Calculated properties

Compound, Case, Method, Remark, Result
Si-N cleavage reaction in the SiN_x wet etch by aqueous HF (model cluster Si(NH2)2F-NHSiH3), "2 further explicit waters, etchant at 1 mol/L, associative path", r²SCAN-D4/SMD//B3LYP-D4, "this method missed its lab check; in ωB97M-V/SMD it lies below a neighboring minimum, so is no barrier from that side", "ΔG‡(TS1) vs. separated reactants (Si–F formation, 25 °C) 16.6 kJ mol⁻¹; Gibbs free energy of TS3 (H transfer) relative to the separated reactants at 25 °C -49.5 kJ mol⁻¹"
the aqueous cleavage of the B-O bond of BF2-OSi(OH)3 (a cluster model of borosilicate glass) by OH⁻, "3 further explicit waters, etchant at 1 mol/L, associative path", r²SCAN-D4/SMD//B3LYP-D4, "this method missed its lab check; no saddle was found, so a constrained structure stands in for it", ΔG(separated reactants → TS1) for B-O formation with 2 H transfers at 25 °C -26.4 kJ mol⁻¹; Gibbs free energy of TS2 (B–O bond cleavage) relative to the separated reactants at 25 °C -24.2 kJ mol⁻¹
the aqueous oxidation of the Si-Si bond of Si(SiH3)(OH)2-SiH3 (a cluster model of silicon) by H2O2 with F⁻, "3 further explicit waters, etchant at 1 mol/L, its parts already together, multistep oxidation", r²SCAN-D4/SMD//B3LYP-D4, "this method missed its lab check; in ωB97M-V/SMD it lies below a neighboring minimum, so is no barrier from that side", Gibbs free energy difference ΔG at 25 °C of transition state 1 (Si-O formation accompanied by H transfer) with respect to the sum of the isolated reactants 43.2 kJ mol⁻¹
oxidation of the Ge–Ge bond in the germanium cluster model GeHF2–GeH3 by HO2⁻ in aqueous solution, "3 further explicit waters, etchant at 1 mol/L, multistep oxidation", r²SCAN-D4/SMD//B3LYP-D4, "this method missed its lab check; no saddle was found, so a constrained structure stands in for it; in ωB97M-V/SMD it lies below a neighboring minimum, so is no barrier from that side", "ΔG‡(TS1) vs. separated reactants (Ge–O formation, 25 °C) 18.9 kJ mol⁻¹"
"oxidation in water of the germanium–hydrogen bond of Ge(GeH3)F2-H, a cluster representing germanium, by H2O2", "3 further explicit waters, etchant at 1 mol/L, multistep oxidation", ωB97M-V/SMD//B3LYP-D4, "this method missed its lab check; in ωB97M-V/SMD it lies below a neighboring minimum, so is no barrier from that side", ΔG(separated reactants → TS1) for Ge-O formation with 2 H transfers at 25 °C 49.8 kJ mol⁻¹
"aqueous cleavage of the Si-O bond of Si(CH3)-O at a corner of the cage Si4O6, whose other corners bear H (a cluster model of a low-k organosilicate) by HF with H3O⁺", "3 further explicit waters, etchant at 1 mol/L, its parts already together, associative path", PBE0-D3(BJ)/SMD//B3LYP-D4, "this method missed its lab check; in ωB97M-V/SMD it lies below a neighboring minimum, so is no barrier from that side", ΔG(separated reactants → TS1) for Si-F formation with 2 H transfers at 25 °C 68.5 kJ mol⁻¹
cleavage of the Si–Si bond in the Si cluster model Si(SiH3)2F-SiH3 by aqueous F⁻, "3 further explicit waters, etchant at 1 mol/L, associative path", LC-ωPBE-D3(BJ)/SMD//B3LYP-D4, "this method missed its lab check; no saddle was found, so a constrained structure stands in for it", "ΔG‡(TS1) vs. separated reactants (Si–F formation, 25 °C) 36.3 kJ mol⁻¹; G(TS2) − G(separated reactants) for the Si–Si bond-breaking step at 25 °C 90.7 kJ mol⁻¹"
aqueous-phase oxidation of SiHF2-H at the Si-H bond by the HO2⁻ anion, "3 further explicit waters, etchant at 1 mol/L, multistep oxidation", PBE0-D3(BJ)/SMD//B3LYP-D4, "this method missed its lab check; no saddle was found, so a constrained structure stands in for it", Gibbs free energy difference ΔG at 25 °C of transition state 1 (Si-O formation accompanied by H transfer) with respect to the sum of the isolated reactants 21.8 kJ mol⁻¹
Ge-Ge bond cleavage in GeH2(GeH3)-GeH3 (a cluster model of germanium) by NH2O⁻ in aqueous solution, "3 further explicit waters, etchant at 1 mol/L, direct path with no adduct", ωB97M-V/SMD//B3LYP-D4, "this method missed its lab check; no saddle was found, so a constrained structure stands in for it", "G_rel of the first TS (Ge-O forming, Ge-Ge breaking) at 25 °C, referenced to the free reactants 75.7 kJ mol⁻¹"
"the aqueous cleavage of the Si-N bond of SiH-NH at a corner of the cage Si4(NH)6, whose other corners bear H (a cluster model of silicon nitride) by water (helped by H3PO4)", "3 further explicit waters, etchant at 1 mol/L, associative path", ωB97M-V/C-PCM//B3LYP-D4, "this method missed its lab check; no saddle was found, so a constrained structure stands in for it", "ΔG‡(TS1) vs. separated reactants (Si–O formation, 25 °C) 25.5 kJ mol⁻¹"
the aqueous cleavage of the Si-O bond of SiF2-O in the ring SiF2O(SiH2O)2 (a cluster model of strained SiO2) by F⁻, "3 further explicit waters, etchant at 1 mol/L, associative path", ωB97M-V/SMD//B3LYP-D4, "this method missed its lab check; in ωB97M-V/SMD it lies below a neighboring minimum, so is no barrier from that side", "ΔG‡(TS1) vs. separated reactants (Si–F formation, 25 °C) 6.8 kJ mol⁻¹"
aqueous reaction between the HF2⁻ anion and Si(OH)F2-H that breaks the Si–H bond, "3 further explicit waters, etchant at 1 mol/L, associative path", ωB97M-V/C-PCM//B3LYP-D4, "this method missed its lab check; in ωB97M-V/SMD it lies below a neighboring minimum, so is no barrier from that side", "ΔG‡(TS1) vs. separated reactants (Si–F formation, 25 °C) 15.3 kJ mol⁻¹"
reaction of the F⁻ anion with GeH2(OH)–SiH3 (model compound for SiGe) that cleaves the Ge–Si linkage in water, "3 further explicit waters, etchant at 1 mol/L, associative path", ωB97M-V/SMD//B3LYP-D4, "this method missed its lab check; no saddle was found, so a constrained structure stands in for it", "ΔG‡(TS1) vs. separated reactants (Ge–F formation, 25 °C) 64.7 kJ mol⁻¹; Gibbs free energy of TS2 (Ge–Si bond cleavage) relative to the separated reactants at 25 °C 134.8 kJ mol⁻¹"
Si–Ge bond oxidation in SiH2(OH)-Ge(GeH3)3 (SiGe cluster model) by aqueous H2O2, "3 further explicit waters, etchant at 1 mol/L, multistep oxidation", ωB97M-V/SMD//B3LYP-D4, "this method missed its lab check; in ωB97M-V/SMD it lies below a neighboring minimum, so is no barrier from that side", ΔG(separated reactants → TS1) for Si-O formation with 2 H transfers at 25 °C 75.2 kJ mol⁻¹; free energy of the second transition state (2 hydrogen transfers) with respect to the isolated reactants at 25 °C 72.9 kJ mol⁻¹
oxidation by H2O2(aq) combined with H3O⁺ of the gallium-arsenic bond in the Ga(OH)2(H2O)-AsH2 cluster used to model GaAs, "3 further explicit waters, etchant at 1 mol/L, its parts already together, multistep oxidation", ωB97M-V/SMD//B3LYP-D4, "this method missed its lab check; probably too high, as this functional overestimates saddles with a long O-O bond; includes the metal's uptake of water; the metal may hold too few waters", "Gibbs energy of the first transition state relative to the separated reactants (As-O forms, O-O breaks and H transfer, 25 °C) 86.1 kJ/mol"
the aqueous cleavage of the Si-H bond of SiH(SiH3)2-H (a cluster model of silicon) by NH3, "3 further explicit waters, etchant at 1 mol/L, direct path with no adduct", ωB97M-V/C-PCM//B3LYP-D4, "this method missed its lab check; no saddle was found, so a constrained structure stands in for it", "Gibbs free energy change from the isolated reactants to the first transition state, where the silicon–nitrogen bond forms and the silicon–hydrogen bond breaks, at 25 °C 167.4 kJ mol⁻¹"